Simulation summary

DFT-r2SCAN run on Cu6Zn3Al (P21/m, monoclinic) finished: NN Cu–Al separation = 2.51 Å, NN Cu–Zn separation = 2.52 Å, nearest-neighbour spacing d(Cu–Cu) = 2.54 Å